MACE-MPA-0 (machine-learned potential) predicts that neutral antisite bismuth on the indium sublattice (next to 4 Ag, 3 Bi and 8 In) in Ag₂In₃Bi (space group Fmm2, no. 42) (36-atom cell, from the pure elements) has an E_f of 0.24 eV. WC gives a (0 0 1)-oriented surface of Pt₄Cu₅ (space group I4/mmm, no. 139) (7.6 Å film) a DOS near EF (about ±0.2 eV) of 0.942 states/eV per atom. DFT (r2SCAN) predicts that a neutral sulfur-site vacancy (site 5 of 6) in Cd₂Hg₃ZnS₆ (space group P3m1, no. 156) (48-atom cell) has an average nearest-neighbor outward relaxation at the defect site of -0.287 Å and a maximum atomic displacement in the host lattice of 1.422 Å. DFT (PBEsol) gives Cd2MnSbO6 (space group C2/m) (remark: not the ground state) a largest local spin magnetic moment μ_spin of 3.299 Bohr magnetons. DFT (r2SCAN) gives a (110) thin film of Zr₂PdAl (about 11 Å thick, with In for the outermost Al) a DOS near EF (about ±0.2 eV) of 0.660 states/eV per atom. SevenNet-l3i5 (machine-learned potential) predicts that CaNbB4 (space group P6/mmm) has a formation energy of -0.55 eV atom⁻¹. hybrid DFT (HSE06) gives a neutral lanthanum-site vacancy in CaLa₂SnN (space group P4/mmm, no. 123) (30-atom cell) a DOS near EF (about ±0.4 eV) of 0.268 states/eV per atom. DFT (PBEsol) gives an arsenic atom occupying a germanium lattice site (site 12 of 13) in SnGe₁₃ (space group P1, no. 1) (1 in 26) a DOS near EF (about ±0.4 eV) of 0.176 states/eV per atom. DFT (PBEsol) gives GaPb5STe5 (space group P1) (far pair) (remark: doubtful: the reference from which the result counts may be unsound) a pair interaction energy (negative = attractive) of -0.262 eV. HSE03 gives a neutral rhodium-site vacancy in MgLaRh₄ (space group F4̄3m, no. 216) (24-atom cell) a DOS near EF (about ±0.4 eV) of 0.686 states/eV per atom. hybrid DFT (HSE06) gives an antimony atom occupying a selenium lattice site (site 4 of 6) in CaAsSe₃ (space group P1, no. 1) (1 in 18) a calculated largest energy gap near the Fermi level of 0.803 eV and a calculated occupied-unoccupied gap of 0.000 eV. r2SCAN+SOC gives BaLa2Zn3 (space group P4/mmm) (remark: doubtful: it includes the strain energy of another functional's geometry) a formation energy of -0.27 eV atom⁻¹. r2SCANh+SOC predicts that ordered Mg₀.₂₅Hg₀.₂₅Zn₀.₅Se₀.₇₅S₀.₂₅ (space group Cm, no. 8) has a calculated band-gap energy of 1.87 eV. HSE06+D3 predicts that a nanosheet of AlB₃N₂P₂ (space group Cm, no. 8) (2 layers) (remark: doubtful) has a VBM depth below vacuum of 5.97 eV. HSEsol+SOC predicts that a (101̄0)-oriented surface of Ta₂RuAl₃ (space group P6₃/mmc, no. 194) (8.8 Å film) has a work function φ of 4.16 eV. hybrid DFT (HSE06) gives a (1 1 0)-oriented surface of PtCu₄ (space group I4/mmm, no. 139) (7.7 Å film) (remark: doubtful: it includes the strain energy of another functional's geometry) a surface energy per unit area of 1.56 J/m².